Calculated properties

* Hf3SSe5 (Cm): GGA-PBE computed E_g (direct) 0.866 eV
* Rb2KCrF6 (Fm-3m), (110) surface, 9.5 Å film: PW91 magnetization M 0.30 μB per atom
* HfTiCo2Sb2 (R3m), neutral Hf-on-Sb antisite (4-fold site), 24-atom cell: GGA-PBEsol total spin magnetic moment of the cell 0.963 μB, largest on-site spin moment 0.086 μB
* orthorhombic ordered Sn0.5Ge0.5N (Ima2), (010) surface, 3.9 Å film: GGA-PBEsol electron affinity 4.11 eV
* KO3Cl, slab model of the (010) surface, about 8 Å thick, with Se for the outermost O: LDA electron affinity 3.65 eV
* rhombohedral La2LiAg3 (R-3m): vdW-DF-C09 density of states within about 0.4 eV of the Fermi energy 1.017 states/eV per atom, highest Γ-point phonon frequency of the simulation cell 350.2 cm-1
* cubic Laves phase ScFe2, tantalum atom occupying a scandium lattice site, 1 in 8: rev-vdW-DF2 density of states within about 0.4 eV of the Fermi energy 0.890 states/eV per atom, degree of spin polarisation around E_F -0.54 %, total spin magnetic moment of the cell 21.15 μB, largest on-site spin moment 1.607 μB
* rhombohedral CdCrTe2 (R3m): GGA-PBE computed band-gap energy 0.00 eV
* SnGeO4 (Cmmm): GGA-PBEsol atomic volume 10.8 Å³/atom
* PtNiSi2 (P4mm), neutral Pt vacancy, 32-atom cell, from the pure elements: GGA-PBEsol formation energy 1.90 eV
* Nb3CN2 (P-6m2), (11-20) surface, 9.0 Å film: r²SCAN+D3(BJ) work function 4.11 eV
* orthorhombic Ba3P4 (Fdd2), (010) surface, 4.6 Å film: CHGNet 0.3.0 (machine-learned potential) surface energy per unit area 0.23 J m-2
* rhombohedral Li3Al2 (R-3m): GGA-PBEsol density of states within about 0.4 eV of the Fermi energy 0.194 states/eV per atom
* tetragonal PtAl2 (I4/mmm), copper atom occupying a platinum lattice site, under +1% of biaxial strain in the (001) plane, 1 in 8: GGA-PBEsol ΔE_sub 2.13 eV
* GaAl5As6 (Pmm2), P substituting for As (site 1 of 4), 1 in 12: r²SCAN lattice parameter a 4.003 angstrom, lattice parameter b 12.01 angstrom, unit cell dimension c 5.651 angstrom, average distance from the impurity site to the 4 nearest atoms 2.391 angstrom, atomic volume change ΔΩ/Ω_0 -0.938 %
* hexagonal Ti2GaAs3 (P-6m2), cadmium atom occupying a gallium lattice site, 1 in 4: GGA-PBEsol (remark: doubtful: it includes the strain energy of another functional's geometry) ΔE_sub -0.37 eV